Simulation summary

With r2SCAN on HSE06 geometries, we obtain for C on Si's site next to a vacancy of Si in 4H-SiC in P63mc (4H polytype, charge -2, spin 1, on the hexagonal site of Si and the quasi-cubic site of Si, about C1 symmetry, nucleus: C with 4 C at 1.57 to 1.69 Å, part of the defect, 1.57 Å from the atom with the most spin) (remark: in a test radical the isotropic part was over 25% off the all-electron value) an A_iso(¹³C) of -14.4 MHz and a dipolar part of the ¹³C hyperfine interaction, (A∥ − A_iso)/2 of 0.42 MHz.